Calculated properties

Within vdW-DF3-opt2, In3As2 (R-3m) is found to have an energy of formation of -0.08 eV per atom.

Within DFT-HSE06, zinc metasilicate ilmenite is found to have an energy of formation of -2.26 eV per atom. In the lab, ZnSiO3 (phase not stated) shows a formation enthalpy of -1260 kJ/mol (298 K).

CsGeTeS2 (P1) was studied in r2SCAN-L, where its energy of formation equals -0.67 eV per atom.

Ta4PdPt5 (Amm2) was studied in DFT-r2SCAN, where its energy of formation equals -0.62 eV per atom.

calcium hafnate (CaHfO3) (R3c) was studied in DFT (LDA), where its energy of formation equals -3.81 eV per atom. As measured, CaHfO3 (Pnma) has a formation enthalpy of -433 kcal/mol, or -3.755 eV/atom (298 K).

Within RPA@r2SCAN, CdRhPdZn (F-43m) is found to have an energy of formation of -0.41 eV per atom.

TaNiCo4 (F-43m) was studied in DFT-r2SCAN (remark: doubtful), where its energy of formation equals -0.05 eV per atom.

Au2Pd2In (C2/m) was studied in DFT-HSE06, where its energy of formation equals -0.41 eV per atom.